Calculated properties

Q: What does AM05 give for Ca2 In1 O6 Os1 (space group #14) (remark: not the ground state)?
A: The largest atomic spin magnetic moment is 1.837 μB.